Calculated properties

GaAs(110) surface without adsorbates, reaction PH3(g) → PH2* + H* (dissociative adsorption; PH2 goes to the In atom and H to the As atom) at two bonded surface atoms (bare In and bare As), cell cross-section 1.35 nm² parallel to the surface by ωB97M-V//r2SCAN+rVV10 (remark: r2SCAN+rVV10 missed its lab check on barriers; the adsorbed state is at another site) -> surface reaction barrier from the adsorbed reactant, E_act 1.80 eV
the gas-phase ion-pair formation e⁻ + Rh(SiH3)(CO)3 → Rh(SiH3)(CO)2⁻ + CO⁺ + e⁻ by CCSD(T)//ωB97X-D3(BJ) (remark: not checked against measurements) -> E_th (thermochemical, 0 K) 13.71 eV